DFT results

compound, symmetry, method, energy of formation [eV per atom]
Ag2GaAl, C2/c, DFT-r2SCAN, -0.01
YSc2Mg3, P4/mmm, DFT-r2SCAN, -0.06
KMgPu2Cl8, P2/m, r²SCAN+rVV10, -2.33
CoIrGa2, P4/mmm, DFT-r2SCAN, -0.32